First-principles data

tetragonal Ca₂Rh (I4/mcm)
functional: LDA
density of states within about 0.2 eV of the Fermi energy: 0.570 states/eV per atom

Hf2Sn2Se5S3 (Cm)
functional: rVV10
mean atomic volume: 25.6 Å3/atom

orthorhombic tellurium dioxide (Fdd2), (001) plane strained biaxially by +3%
functional: r²SCAN
low-frequency dielectric constant: 22.8
observed: unstrained TeO2 (P41212): static permittivity = 23.44 (single crystal)

monoclinic bismuth selenoiodide (C2/m)
functional: r2SCAN+D3(BJ)
average electron effective mass: 0.23 m0

rhombohedral Ca₃GeN₃ (R-3)
functional: optB88-vdW
average electron effective mass: 0.83 m0

trigonal Ga₈P₄As₃Sb (P3m1)
functional: PBEsol
arithmetic mean of the Voigt and Reuss shear moduli: 43.04 GPa
E_Hill: 107.6 GPa
C11: 136.5 GPa
C12: 46.69 GPa
C13: 31.34 GPa
C33: 154.7 GPa

orthorhombic Nb₄AsP₃ (Pmm2), (001) plane strained biaxially by -1.5%
functional: r²SCAN
lowest q = 0 optical phonon frequency ν_opt (minus sign if imaginary): 85.89 1/cm

orthorhombic Cs₂Rb₂NaLi₃S₄ (Fmm2)
functional: r2SCAN+D3(BJ)-ATM
orientationally averaged electronic relative permittivity εr,∞: 3.603
mean long-wavelength refractive index: 1.898

tetragonal ScTi₂Co₃ (P4/mmm)
functional: HSE06
calculated band-gap energy: 0.00 eV

Ag2ScSn (P4/mmm)
functional: PBEsol
enthalpy of formation: -0.34 eV/atom

orthorhombic Ni₅Al₃ (Cmmm)
functional: PET-OMAD-S (machine-learned potential)
arithmetic mean of the Voigt and Reuss shear moduli: 88.78 GPa
E_Hill: 227.3 GPa
Poisson's ratio (Hill): 0.280
longitudinal sound speed in the polycrystalline material: 6.506 km/s
polycrystalline shear wave velocity: 3.596 km/s
Debye temperature derived from elastic moduli: 531.3 K
observed: Young's modulus = 196 GPa

trigonal MgHg₂Te₃ (P3m1)
functional: PET-OMAD-S (machine-learned potential)
remark: without LO-TO splitting
highest-frequency Γ mode without LO–TO splitting: 242 1/cm